At the r2SCAN+rVV10 level, Si2H6 adsorbed on bare Pd(111) (coverage 0.95 per nm², reacted: split into 2 × SiH (on Pd) and 4 × H (on Pd), 4 Si-H and 1 Si-Si bonds opened) shows a length of the shortest adsorbate-to-surface Si-Pd bond of 2.22 Å and a length of the shortest adsorbate-to-surface H-Pd bond of 1.76 Å.